With LAK on r2SCAN geometries, we obtain for a Zn atom (bonded to 4 O; 2.93 Å from the defect) at an O vacancy holding two H (charge 0; as two H on metals; the missing O was bonded to 1 In and 3 Zn; nearest metals Zn at 2.0 Å, Zn at 2.1 Å, In at 2.4 Å, Zn at 2.6 Å and Zn at 2.6 Å) in amorphous In-Zn oxide (In:Zn = 1:5) (remark: such values missed their lab check; a learned potential made the glass) a ⁶⁷Zn C_Q of 16.9 MHz.

With DD-r2SCAN, we obtain for the complex formed by Si substituting for Y and a missing O atom in bixbyite Y$_{2}$O$_{3}$ (global-minimum configuration found for each charge state) (remark: the supercell may bias an open shell's anisotropy; not checked against measurements) a minimum principal component of the elastic dipole tensor, charge state +2, Fermi level at the valence band maximum (positive for expansion) of -15.6 eV, an intermediate principal component of the defect elastic dipole in charge state +2, Fermi energy at the valence-band maximum, positive for a defect that expands the host of -13.4 eV and a largest principal elastic dipole component, q = +2, Fermi level referenced to and set at the VBM (positive sign for lattice dilation) of -9.2 eV.